Relaxed structures from a DFT study of HCOOH adsorbed on fluorinated rutile SnO2(110), with 4.7 terminal F and 4.7 bridging F per nm²

They can include metastable forms and reference structures, such as a clean host or a free molecule. Learned potentials proposed many of the starting structures, and made any amorphous part.

A slab (CF24H2O86Sn48), relaxed in r2SCAN+rVV10 with the first 78 atoms held:
161
Lattice="11.7086 0 0 4.0184 10.9974 0 0 0 31" pbc="T T F"
F 2.622 1.834 5.001
F 5.241 3.667 5.001
F 7.865 5.499 5.001
F 10.487 7.33 5.001
F 13.108 9.16 5.001
F 4.019 10.996 5
F 7.162 0.92 5.77
F 9.783 2.751 5.77
F 12.404 4.586 5.769
F 3.317 6.419 5.77
F 5.939 8.251 5.77
F 8.559 10.085 5.769
Sn 11.705 0.003 6.897
Sn 2.618 1.837 6.897
Sn 5.239 3.67 6.898
Sn 7.86 5.502 6.898
Sn 10.481 7.336 6.897
Sn 13.102 9.168 6.897
O 9.626 0.186 7.003
O 4.697 1.655 7.011
O 12.247 2.019 7.004
O 7.318 3.487 7.01
O 3.159 3.853 7.006
O 9.939 5.321 7.011
O 5.781 5.686 7.006
O 12.559 7.154 7.012
O 8.402 7.519 7.005
O 3.473 8.987 7.01
O 11.023 9.352 7.005
O 6.094 10.82 7.011
Sn 5.851 0.004 7.1
Sn 8.472 1.837 7.101
Sn 11.093 3.67 7.098
Sn 13.714 5.503 7.1
Sn 4.627 7.336 7.1
Sn 7.248 9.169 7.099
O 7.161 0.921 8.353
O 9.782 2.755 8.352
O 12.402 4.587 8.352
O 3.316 6.42 8.352
O 5.937 8.254 8.352
O 8.558 10.087 8.352
O 11.704 0.006 8.982
O 2.617 1.838 8.983
O 5.239 3.671 8.984
O 7.86 5.503 8.984
O 10.481 7.336 8.983
O 13.102 9.17 8.983
Sn 1.308 0.92 10.277
Sn 3.929 2.753 10.277
Sn 6.55 4.586 10.278
Sn 9.171 6.419 10.278
Sn 11.792 8.252 10.277
Sn 14.413 10.085 10.277
O 9.217 0.771 10.363
Sn 7.162 0.921 10.416
O 5.106 1.071 10.364
O 11.839 2.604 10.364
Sn 9.783 2.753 10.415
O 7.727 2.903 10.363
O 2.751 4.437 10.364
Sn 12.404 4.586 10.414
O 10.348 4.736 10.364
O 5.373 6.27 10.362
Sn 3.317 6.42 10.415
O 12.969 6.569 10.362
O 7.994 8.103 10.363
Sn 5.938 8.252 10.415
O 3.882 8.402 10.363
O 10.614 9.936 10.362
Sn 8.559 10.085 10.415
O 6.503 10.235 10.362
O 11.706 0.004 11.594
O 2.618 1.837 11.595
O 5.239 3.671 11.595
O 7.86 5.504 11.595
O 10.482 7.336 11.595
O 13.102 9.169 11.594
O 7.159 0.921 12.452
O 9.783 2.757 12.452
O 12.405 4.59 12.454
O 3.317 6.419 12.454
O 5.939 8.252 12.455
O 8.557 10.083 12.454
Sn 11.703 0.003 13.638
Sn 2.617 1.837 13.632
Sn 5.238 3.67 13.632
Sn 7.86 5.503 13.631
Sn 10.481 7.337 13.628
Sn 13.106 9.171 13.636
O 9.648 0.157 13.677
O 4.674 1.687 13.686
O 12.27 1.986 13.689
O 7.294 3.521 13.685
O 3.183 3.819 13.687
O 9.916 5.354 13.685
O 5.804 5.652 13.689
O 12.538 7.189 13.695
O 8.425 7.486 13.687
O 3.451 9.019 13.681
O 11.048 9.319 13.689
O 6.07 10.853 13.692
Sn 5.849 0.003 13.766
Sn 8.472 1.838 13.762
Sn 11.095 3.672 13.767
Sn 13.715 5.504 13.773
Sn 4.627 7.336 13.771
Sn 7.247 9.169 13.775
O 7.161 0.923 15.059
O 9.78 2.754 15.061
O 12.406 4.58 15.066
O 3.318 6.419 15.067
O 5.936 8.253 15.069
O 8.562 10.088 15.068
O 11.692 0.003 15.704
O 2.622 1.837 15.697
O 5.238 3.665 15.697
O 7.861 5.498 15.696
O 10.474 7.339 15.69
O 13.113 9.186 15.703
Sn 1.31 0.918 16.945
Sn 6.545 4.59 16.945
Sn 9.169 6.42 16.947
Sn 11.794 8.248 16.927
Sn 3.928 2.754 16.953
O 7.694 2.931 17.049
O 2.774 4.402 17.048
O 10.324 4.772 17.033
O 5.393 6.238 17.043
O 12.945 6.595 17.029
O 8.017 8.068 17.043
O 10.643 9.91 17.045
Sn 14.412 10.09 16.996
O 6.491 10.266 17.041
O 9.237 0.749 17.057
Sn 7.159 0.921 17.134
O 5.092 1.106 17.069
O 11.853 2.57 17.059
Sn 9.78 2.764 17.136
O 3.857 8.434 17.058
Sn 12.405 4.585 17.152
Sn 3.314 6.421 17.153
Sn 5.935 8.255 17.155
Sn 8.561 10.08 17.152
F 2.622 1.837 18.276
F 5.242 3.671 18.282
F 7.86 5.496 18.278
F 10.484 7.338 18.269
F 13.078 9.131 18.276
F 4.061 10.988 18.273
F 9.716 2.827 19.044
F 12.381 4.597 19.05
F 7.217 0.903 19.063
F 3.309 6.407 19.051
F 5.958 8.237 19.052
F 8.595 10.082 19.051
H 8.725 0.459 19.949
O 9.643 0.132 20.022
C 10.365 0.922 20.83
O 11.548 0.797 20.958
H 9.771 1.68 21.365
